DFT results

Crystal, Symmetry, Functional, Bulk modulus [GPa]
Al3PdY3Si2, P-62m, PET-OMat-S (machine-learned potential), 93
Ba4As2ClBr, P2/m, DFT-PBEsol, 28
PdNi5, P-6m2, DFT-PBEsol, 219
PdTi2Zr, P4/mmm, DFT-PBEsol, 130
H5NCl2, Imm2, rVV10, 17
Ag4MgP2, P42/mnm, DFT-PBEsol, 92
AuSrSi, P-6m2, PET-OMat-S (machine-learned potential), 58
SrGeSb2O8, C2/m, DFT-HSE06, 52
Al2GaLuS6, R3m, DFT-PBEsol, 35
TlAsF4, C2, SevenNet-l3i5 (machine-learned potential), 9
AlInSc2N4, R3m, DFT-PBEsol, 213
Ir4YSc, F-43m, DFT-PBEsol, 228